DFT results

MACE-MPA-0 (machine-learned potential) predicts that LaY$_{2}$LuO$_{6}$ (Cm) (remark: without LO-TO splitting) has an ω$_{max}$(Γ) of 562 cm-1. DFT-PBE gives Hf$_{2}$PtNiGe$_{2}$ (P$\bar{4}$m2) (+2% biaxial strain in the (001) plane, other dimensions held) (remark: without LO-TO splitting) an ω$_{max}$(Γ) of 215 cm-1.